r2SCAN+rVV10 predicts that the reaction Si-N + H2S → Si-SH + H-N of one molecule with one Si-N bond in amorphous SiOCN network in which 11% of the atoms are hydrogen (simulation cell Si₄₀O₄₀N₁₈C₁₀H₁₄) (at one 1.72 Å bond picked for a low transition state, with the attacked Si bonded to 1 O and 3 N, and the leaving N to 1 H and 2 Si at angles of 116° and 116° to the bond, with the molecule beside it, before it reacts) (remark: the glass is a bond-switching model) has a Bader charge on the attacked Si atom of 3.14 e, a partial charge (Bader) on the leaving N of -1.97 e, a net Bader charge on the reacting molecule's S of 0.01 e and a QTAIM charge of the transferred H atom of -0.01 e.
rev-vdW-DF2 gives the reaction CH3CH(CH3)NCHCH* → CH3C(CH3)NCHCH* + H* on Al-terminated NiAl(100) (remark: not checked against measurements) a reaction energy with each species adsorbed separately of 0.27 eV.
LAK on r2SCAN geometries gives an O atom (bonded to 3 In and 1 Zn; 3.32 Å from the defect) at an O vacancy (charge +2; the missing O was bonded to 2 In, 1 Ga and 1 Zn; nearest metals In at 2.0 Å, Ga at 2.1 Å, In at 2.6 Å, Zn at 2.8 Å and Zn at 3.2 Å) in amorphous In-Ga-Zn-O (In:Ga:Zn = 3:1:2) (remark: such values missed their lab check; a learned potential made the glass; includes a lasting rearrangement of the glass) a ¹⁷O quadrupole coupling C_Q (eQV_zz/h) of 2.38 MHz.
PBEsol predicts that Co at the coincidence interface of Ir(111) with bcc Ta(110) (one solute atom per 0.77 nm², matched at 6:5 surface cells, rotated by 19.5°, Ta strained by 0.8% and -1.3%) (remark: the same calculation in r2SCAN missed its lab check; an idealized interface, with no sites tried inside the Ta; the conductor would break within itself first) has a Rice-Wang ΔW_sep per solute, solute retained on the cleaved Ta surface (< 0 embrittling) of 0.30 eV.
r2SCAN molecular dynamics gives a recoiling C atom in SiC (P63mc) (4H polytype, on one of the polytype's inequivalent sites, bonded to 4 Si, 192-atom cell at 0 K, kicked along [0.01 0.04 -0.05 1], 69° from pointing at a bonded neighbour, on a line that passes 0.1 Å from the Si atom 3.1 Å ahead) (remark: not checked against measurements) an Ed (any lasting lattice damage) of 64.5 eV and a TDE for Frenkel pair production (PKA or any other atom) of 77.5 eV.
ωB97M-V//ωB97X-D3(BJ) predicts that gaseous TiH(vinyl)2 (name: hydridodivinyltitanium) (remark: not checked against measurements) has an adiabatic electron affinity EA_ad (anion undergoes rearrangement) of 0.64 eV.
r2SCAN on HSE06 geometries predicts that Rh_Al in sapphire (Al₂O₃) (charge +2, spin 1, about C1 symmetry, nucleus: O with 3 Al at 1.89 to 2.06 Å and 1 Rh at 1.90 Å, 1.9 Å from the atom with the most spin) (remark: in a test radical the isotropic part was over 25% off the all-electron value) has an a_iso(¹⁷O) of -11.8 MHz and a ¹⁷O dipolar hyperfine coupling T (A∥ = a_iso + 2T) of -14.3 MHz.
optB88-vdW//rev-vdW-DF2 gives the H-transfer step from adsorbed (CH₃)₃CNH₂ to the Co(0001) surface, (CH₃)₃CNH₂* → CH₃C(CH₂)(CH₃)NH₂* + H* (remark: not checked against measurements) a reaction energy with each species adsorbed separately of 0.23 eV.
HSE06-D3(BJ)//r2SCAN+rVV10 predicts that the ligand transfer Cl* + Si(CH3)3(NMe2) → NMe2* + SiCl(CH3)3, which hands NMe2 to a top Mg atom (originally bonded to 5 Cl) on MgCl₂ surface with (101̄4) orientation (1.56 nm² cell) (remark: not checked against measurements; includes a rearrangement after desorption) has an energy change on desorption of the gaseous product of -0.55 eV.
ωB97M-V/C-PCM//B3LYP-D4 gives the wet-etch step in which HF and H₃O⁺ in water jointly break the Ga-O bond of the Ga₂O₃ cluster model GaF₂(H₂O)-OGa(OH)₂(H₂O) (3 further explicit waters, etchant at 1 mol/L, its parts already together, a path on which the metal first binds the new group) (remark: this method missed its lab check; includes the metal's uptake of water; the metal may hold too few waters; forms with a further bridge, which can be much lower, were left out) a ΔG(separated reactants → product complex) at 25 °C of -73.6 kJ/mol.
rev-vdW-DF2 predicts that CH₃OH adsorbed on a Ru(101̄5) slab already carrying 1.2 chd per nm² (1.69 nm² cell, chd: 1,3-cyclohexadiene) (remark: this method missed its lab check on clean surfaces) has an energy of adsorption (negative = exothermic) of -0.81 eV.
rev-vdW-DF2 predicts that Pt(CH2CHCH2)2 adsorbed on Si-terminated PtSi(011) (axes b < a < c) precovered with 15.8 Si per nm² (1.58 nm² cell) (remark: this method missed its lab check on clean surfaces; the surface itself rearranges; the search may have missed a lower arrangement of the layer) has an energy of adsorption (negative = exothermic) of -2.95 eV.
r2SCAN predicts that F on O's site in a stack of monoclinic HfO2(010) between TiN(001) electrodes with 3.7 more O per nm² (7.4 Å from the electrode's outer plane at interface 1, in the monoclinic HfO2, at a site bonded to 3 Hf, 9.4×10¹³ per cm²) (remark: one site in one model; includes a wider rearrangement of the stack; not checked against measurements) has a formation energy with the electron reservoir at the electrode Fermi level and F₂ and O₂ molecules as the atomic reservoirs of -0.16 eV.
PBEsol ΔSCF on r2SCAN+rVV10 geometries predicts that an In atom (bonded to 3 Cl, and to 3 Cu of the surface) of intact adsorbed InCl3 on clean (111) surface of copper (coverage 1.14 per nm²) (remark: not checked against measurements; at best metastable, as a reacted form is lower) has an EB(In 3d5/2) + Φ(adsorbate-free surface) − EB(In 3d5/2 of In bonded to 3 Cl in gas-phase InCl₃) of -4.01 eV.
HSE06 on r2SCAN geometries predicts that Ga on As's site at the Ga core of the Lomer edge dislocation in GaAs (F-43m) (Burgers vector 1/2⟨110⟩, line along ⟨110⟩, glide plane (001), core structure: 5/7 ring, one defect per 16.0 Å of line) (remark: not checked against measurements; the crystal between the cell's cores is strongly sheared) has a -1/-2 charge-state transition energy in the bulk crystal, away from the dislocation, referenced to the bulk valence band edge of 0.73 eV.
DD-PBE0 on HSE06 geometries predicts that Ga_P in zinc-blende GaP (F4̄3m, No. 216) (charge -1, spin 1/2, about Cs symmetry, nucleus: Ga with 3 P at 2.35 to 2.37 Å and 1 Ga at 2.52 Å, 2.52 Å from the atom with the most spin) has a site spin magnetisation (Voronoi-cell integration) of 0.235 electrons.